{"formula": "In2BSb3", "sg": "P-3m1", "xc": "vdW-DF-C09", "density of states within about 0.2 eV of the Fermi energy [states/eV per atom]": 0.431}
{"formula": "AlGaN2", "sg": "#156", "xc": "PBE", "calculated direct band gap [eV]": 2.897}
{"formula": "InSc7N8", "sg": "#166", "xc": "PBE", "lattice parameter a [Å]": 3.217, "c-axis lattice parameter [Å]": 62.76, "density ρ [g/cc]": 4.796, "average distance from each atom to its closest neighbor [Å]": 2.265}
{"formula": "ZnMgO2", "sg": "#115", "xc": "optB88-vdW", "remark": "without LO-TO splitting", "maximum zone-center phonon frequency (no LO-TO splitting) [cm⁻¹]": 538}
{"formula": "ZnSn2CdO4", "sg": "#44", "case": "at 1.5 GPa", "xc": "HSE06@PBE", "calculated direct band gap [eV]": 1.439}
{"formula": "Cu6In3Al2GaO12", "sg": "P-31m", "case": "+2% biaxial strain in the (0001) plane, other dimensions held", "xc": "PET-OMat-S (machine-learned potential)", "total energy per atom referenced to zero strain [meV/atom]": 7.638, "average in-plane stress (σxx + σyy)/2 (tensile > 0) [GPa]": 4.727}
{"formula": "Mn2PBr", "sg": "#160", "xc": "LDA", "volume per atom [Å³/atom]": 18.4}
{"formula": "RuCu2Ti3", "sg": "#59", "xc": "MACE-MPA-0 (machine-learned potential)", "remark": "without LO-TO splitting", "maximum zone-center phonon frequency (no LO-TO splitting) [cm⁻¹]": 290}
{"formula": "Ga4SeS3", "sg": "#156", "case": "+0.5% biaxial strain in the (0001) plane", "xc": "PBEsol+D3", "volume per atom [Å³/atom]": 21.8}
{"formula": "PtIrRuW", "sg": "#25", "xc": "MACE-MPA-0 (machine-learned potential)", "lowest q = 0 optical phonon frequency ν_opt (minus sign if imaginary) [cm⁻¹]": 92.47}
{"formula": "Ga3InN3Sb", "sg": "#156", "case": "-2% biaxial strain in the (0001) plane", "xc": "rev-vdW-DF2", "strain component in the direction normal to (0001) [%]": 0.780}
{"formula": "Cu8NiPt3", "sg": "#47", "case": "+1.5% uniaxial strain along [100], other dimensions held", "xc": "EAM (force field)", "total energy per atom referenced to zero strain [meV/atom]": 1.619, "applied uniaxial stress (σ > 0 for tension) [GPa]": 2.857}